## FeNi5As (#123), at 7.5 GPa
LAK results
magnetization M: 0.8 μ_B/atom

## Pd9NiAg2 (P4/mmm), -1% biaxial strain in the (001) plane
TM results
remark: doubtful: the k-mesh, or the interpolation on it, may be too coarse
magnetization M: 0.2 μ_B/atom

## RbNdS2 (#166)
PBEsol+SOC results
magnetization M: 0.7 μ_B/atom

## Ir3Fe3Pt (Cmcm)
TM results
magnetization M: 0.0 μ_B/atom

## Nb3Fe (#123)
PBEsol results
magnetization M: 0.1 μ_B/atom

## TiNbF6 (#225)
SCAN results
remark: doubtful: a missing or small moment may come from starting with too little spin, or none
magnetization M: 0.1 μ_B/atom

## VHf2SeS5 (#8), at 3 GPa
rVV10+SOC results
magnetization M: 0.1 μ_B/atom

## Hf2CrN (#194)
PBEsol results
remark: not the ground state
magnetization M: 0.5 μ_B/atom

## Hf2VS2Se4 (#164), +0.8% uniaxial strain along [0001]
r2SCAN+D3(BJ) results
magnetization M: 0.1 μ_B/atom

## NaLi2CrO4 (#121)
WC results
magnetization M: 0.1 μ_B/atom

## Pt2Ni (#71), spins alternating (001) planes
r2SCAN results
magnetization M: 0.0 μ_B/atom

## Sc2NiInO6 (#146)
HSE06 results
magnetization M: 0.1 μ_B/atom

## SnV3S5Te3 (#156)
HSE06+D3(BJ) results
magnetization M: 0.3 μ_B/atom

## Rb2PuO2Cl4 (C2/m), +2.4% biaxial strain in the (001) plane
r2SCAN results
magnetization M: 0.2 μ_B/atom

## ZnMn2TiO6 (R3), -0.75% biaxial strain in the (0001) plane
r2SCAN results
magnetization M: 0.2 μ_B/atom

## ScTiCu4 (P4/mmm)
SOGGA results
magnetization M: 0.1 μ_B/atom

## CoGa2S4 (I-4), spins up-up-down
HSE06 results
magnetization M: 0.1 μ_B/atom

## Ti2Cu3 (#139), +1.5% shear strain between [001] and [100]
HISS results
magnetization M: 0.4 μ_B/atom

## LaGd2SnO (P4/mmm)
WC results
remark: not the ground state
magnetization M: 2.8 μ_B/atom

## Mn2Pd12BiSb (#139), spins alternating (101) planes
MS0 results
magnetization M: 0.0 μ_B/atom

## C2CuN2Se2 (#12)
HSE03 results
magnetization M: 0.1 μ_B/atom

## Fe5Ge3 (#140)
PBEsol results
magnetization M: 1.2 μ_B/atom
lab value: Fe5Ge3 (B8_2, P63/mmc): saturation moment per atom = 1 μB (0 K)

## Hf2TiO5 (#36), at 6 GPa
r2SCAN+D3(BJ) results
magnetization M: 0.2 μ_B/atom

## antifluorite K2ReCl6 (Fm-3m), +1.5% uniaxial strain along [001]
r2SCAN results
remark: not the ground state
magnetization M: 0.3 μ_B/atom

## MnFe2Al (#123), on the lattice of MnFe2Ga
LDA results
magnetization M: 1.3 μ_B/atom
lab value: unstrained MnFe2Al (L2_1, Fm-3m): saturation moment per atom = 0.395 μB

## Zr4FeCu3 (#123)
LDA results
magnetization M: 0.1 μ_B/atom

## MgFe4Ga3 (#166), at 8 GPa
r2SCAN results
magnetization M: 1.0 μ_B/atom

## cubic double perovskite Sr2CrNbO6, spins alternating (001) planes
r2SCAN results
magnetization M: 0.0 μ_B/atom

## Ir4Au5Ni (P4/mmm)
PBEsol results
magnetization M: 0.0 μ_B/atom

## Mn2Fe4CoNi5 (#25), +1% uniaxial strain along [010]
HSE06 results
magnetization M: 2.0 μ_B/atom

## L10-ordered FeAu
r2SCAN+rVV10 results
magnetization M: 1.5 μ_B/atom

## Mn4Pt2CuAg (#21)
BEEF-vdW results
magnetization M: 0.0 μ_B/atom